Calculated properties

Q: What does DFT-PBEsol give for rhombohedral ZnTiF<sub>6</sub> (zinc hexafluorotitanate) (R-3) (remark: doubtful: two programs disagree under PBEsol)?
A: The mean lattice thermal conductivity at 300 K is 2.201 W/(m K), the lattice thermal conductivity across the c axis at 300 K is 2.066 W/(m K), the lattice thermal conductivity along the c axis at 300 K is 2.471 W/(m K) and the mean lattice thermal conductivity at 300 K with a single isotope of each element is 2.204 W/(m K).

In the lab, MgF2 (P42/mnm) shows a thermal conductivity of 14.65 W/(m K) (polycrystal, 329 K, hot-pressed), a thermal conductivity of 21 W/(m K) (single crystal, in the basal plane) and a thermal conductivity of 30 W/(m K) (single crystal, along c).
Task: estimate the PET-MAD-S 1.6 (machine-learned potential) result for rutile magnesium fluoride (P4<sub>2</sub>/mnm).
Answer: mean lattice thermal conductivity at 300 K 22.09 W/(m K), lattice thermal conductivity across the c axis at 300 K 18.26 W/(m K), lattice thermal conductivity along the c axis at 300 K 29.75 W/(m K) and mean lattice thermal conductivity at 300 K with a single isotope of each element 22.45 W/(m K)

Q: What does PET-OMat-S (machine-learned potential) give for trigonal BeZnSeTe (P3m1) (1 GPa)?
A: The mean lattice thermal conductivity at 300 K is 18.47 W/(m K), the lattice thermal conductivity across the c axis at 300 K is 20.27 W/(m K), the lattice thermal conductivity along the c axis at 300 K is 14.87 W/(m K) and the mean lattice thermal conductivity at 300 K with a single isotope of each element is 20.04 W/(m K).

Q: What does PET-OMat-S+D3(BJ) (machine-learned potential) give for ZrSnS4 (P-3m1) (2 + 2 superlattice)?
A: The mean lattice thermal conductivity at 300 K is 7.966 W/(m K), the lattice thermal conductivity across the c axis at 300 K is 11.46 W/(m K), the lattice thermal conductivity along the c axis at 300 K is 0.981 W/(m K) and the mean lattice thermal conductivity at 300 K with a single isotope of each element is 8.145 W/(m K).

Experimentally, Ta2O5 (phase not stated) has a thermal conductivity of 0.2 W/(m K) (thin film coating, photothermal displacement).
Task: estimate the DFT-r2SCAN result for orthorhombic Ta<sub>2</sub>O<sub>5</sub> (tantala) (Pmmn) (remark: doubtful: two programs disagree under PBEsol).
Answer: mean lattice thermal conductivity at 300 K 12.23 W/(m K) and mean lattice thermal conductivity at 300 K with a single isotope of each element 12.24 W/(m K)

Q: What does PET-OMat-S (machine-learned potential) give for GaBP2 (P-4m2) (+1.2% biaxial strain in the (110) plane)?
A: The mean lattice thermal conductivity at 300 K is 65.68 W/(m K), the lattice thermal conductivity across the c axis at 300 K is 72.82 W/(m K), the lattice thermal conductivity along the c axis at 300 K is 51.40 W/(m K) and the mean lattice thermal conductivity at 300 K with a single isotope of each element is 71.20 W/(m K).

Q: What does DFT-r2SCAN give for tetragonal BeZnSn<sub>2</sub>As<sub>4</sub> (I-4) (remark: doubtful)?
A: The mean lattice thermal conductivity at 300 K is 18.08 W/(m K), the lattice thermal conductivity across the c axis at 300 K is 18.54 W/(m K), the lattice thermal conductivity along the c axis at 300 K is 17.17 W/(m K) and the mean lattice thermal conductivity at 300 K with a single isotope of each element is 19.11 W/(m K).

Q: What does DFT-r2SCAN give for trigonal NaLi<sub>2</sub>LaSb<sub>2</sub> (P-3m1)?
A: The mean lattice thermal conductivity at 300 K is 3.769 W/(m K), the lattice thermal conductivity across the c axis at 300 K is 4.324 W/(m K), the lattice thermal conductivity along the c axis at 300 K is 2.660 W/(m K) and the mean lattice thermal conductivity at 300 K with a single isotope of each element is 3.801 W/(m K).